Calculated properties

- initially bare TiN(100), then modified (added Cl: 1.4 per nm²), recoil ejection of TiCl from the surface, kick along the outward normal to the group TiCl as a whole, which has 5 Ti-N bonds to the surface and whose Ti lies 2.35 Å below the highest atom, 0.71 nm² cell at 0 K, one trajectory after a recoil of 8.739 eV: r2SCAN molecular dynamics sum of the sphere-projected local magnetic moments on the TiCl at 153.86 fs 2.06 μB, sum of the sphere-projected local magnetic moments on the TiCl at 201.58 fs 2.00 μB